First-principles data

Formula, Space group, Theory, Area fraction of the dominant facet family in the Wulff shape [%], Wulff shape elongation
W5NiSi10P20, "Cmc2_1, orthorhombic", r²SCAN+rVV10, 70, 1.03